r2SCAN predicts that neutral antisite Si on the Ge sublattice (Si_Ge) (next to 2 Ge and 2 Si) in C1 Ge4 Si1 in I-4m2 (30-atom cell, chemical potentials of the pure elements) has a formation enthalpy of -0.08 eV.
LDA predicts that a neutral H interstitial in Al2AsSb in R-3m (28-atom cell, from the pure elements) (remark: doubtful: it includes the strain energy of another functional's geometry) has a formation enthalpy of 0.49 eV.
r2SCAN predicts that neutral antisite As on the P sublattice (As_P) in As2 Ga4 P1 Sb1 in Amm2 (32-atom cell, chemical potentials of the pure elements) has a formation enthalpy of -0.02 eV.
PET-OMat-S (machine-learned potential) predicts that a neutral vacant Cl site (Va_Cl) in Bi1 Cl6 Cu2 K1 in P-1 (30-atom cell, chemical potentials of the pure elements) has a formation enthalpy of 2.89 eV.
PBEsol gives a neutral vacant F site (Va_F) (site 6 of 6) in a sheet of F12 Mn1 Ta2 (30-atom cell, chemical potentials of the pure elements) a formation enthalpy of 5.59 eV.
r2SCAN gives a neutral vacant Se site (Va_Se) (site 3 of 4) in Rb1 Se8 Ti5 in C2/m (28-atom cell, chemical potentials of the pure elements) a formation enthalpy of 3.49 eV.
r2SCAN gives neutral antisite Ti on the Nb sublattice (Ti_Nb) in Al1 Nb2 Ru4 Ti1 in R-3m (32-atom cell, chemical potentials of the pure elements) a formation enthalpy of -1.25 eV.
LDA gives neutral antisite Pt on the Mg sublattice (Pt_Mg) (next to 8 Mg and 2 Pt) in Mg11 Pt1 Sr1 in P-1 (26-atom cell, chemical potentials of the pure elements) (remark: doubtful: it includes the strain energy of another functional's geometry) a formation enthalpy of -1.50 eV.
PBEsol gives a neutral vacant N site (Va_N) (next to 1 Ge) in Ge1 N8 Si2 Sn3 in R3m (28-atom cell, chemical potentials of the pure elements) a formation enthalpy of 1.66 eV.
SevenNet-0 (machine-learned potential) predicts that neutral antisite Pb on the S sublattice (Pb_S) (site 1 of 5) in Pb8 S5 Se3 in Pm (32-atom cell, chemical potentials of the pure elements) has a formation enthalpy of 1.90 eV.
MACE-MPA-0 (machine-learned potential) gives a neutral Co-on-Hf antisite (6-fold site) in Hf3Co4Si4 in Immm (33-atom cell, from the pure elements) a formation enthalpy of 3.22 eV.
PBEsol gives a neutral vacant As site (Va_As) (next to 3 Al and 1 Ga) in Al2 As3 Ga1 in Cmc2₁ (72-atom cell, chemical potentials of the pure elements) (remark: doubtful) a formation enthalpy of 3.56 eV.
PET-OMat-S (machine-learned potential) predicts that a neutral vacant Zn site (Va_Zn) in Cu1 La1 Pd1 Zn1 in R3m (32-atom cell, chemical potentials of the pure elements) has a formation enthalpy of 1.48 eV.
PBEsol gives a neutral vacant Hg site (Va_Hg) (next to 1 S and 3 Se) in Hg2 S4 Se3 Zn5 in Cm (42-atom cell, chemical potentials of the pure elements) a formation enthalpy of 1.04 eV.
PBEsol predicts that neutral interstitial Y (Yᵢ) in S2 Sb1 Te3 Y6 in C2/m (36-atom cell, chemical potentials of the pure elements) has a formation enthalpy of 3.87 eV.
SG4 gives a neutral Zn-on-Pd antisite (next to 4 Mo and 8 Pd) in MoPd6Zn in P4/mmm (32-atom cell, from the pure elements) (remark: doubtful: it includes the strain energy of another functional's geometry) a formation enthalpy of -0.06 eV.
r²SCAN+D3(BJ)-ATM predicts that a neutral Ti vacancy in TiIrSi in Pnma (24-atom cell, from the pure elements) has a formation enthalpy of 3.42 eV.
PBEsol gives a neutral In vacancy (site 1 of 5) in In5AlAs2Sb4 in Pmm2 (24-atom cell, from the pure elements) (remark: doubtful) a formation enthalpy of 0.55 eV.
rVV10 gives a neutral S-on-Ge antisite (site 4 of 8) in Ge8SSe3Te4 in Pm (32-atom cell, from the pure elements) a formation enthalpy of 0.93 eV.
PBEsol predicts that a neutral vacant Fe site (Va_Fe) in Fe1 Hf3 Ru4 in P4/mmm (32-atom cell, chemical potentials of the pure elements) has a formation enthalpy of 2.25 eV.
PET-OMat-S (machine-learned potential) predicts that a neutral Sc-on-Al antisite (6-fold site) in Sc3CoAl5 in Amm2 (36-atom cell, from the pure elements) has a formation enthalpy of 1.01 eV.
HSE06 gives neutral antisite Hf on the Au sublattice (Hf_Au) in Au1 Hf4 N2 Sn1 in P-6m2 (32-atom cell, chemical potentials of the pure elements) (remark: doubtful: it includes the strain energy of another functional's geometry) a formation enthalpy of 1.66 eV.
r²SCAN+SOC gives a neutral vacant Rh site (Va_Rh) in Ge1 La2 Rh1 in Amm2 (24-atom cell, chemical potentials of the pure elements) (remark: doubtful: it includes the strain energy of another functional's geometry) a formation enthalpy of 1.36 eV.
AM05 gives a neutral vacant Ca site (Va_Ca) in Ca1 Cu1 La1 Te3 in Cmcm (36-atom cell, chemical potentials of the pure elements) (remark: doubtful: it includes the strain energy of another functional's geometry) a formation enthalpy of 4.31 eV.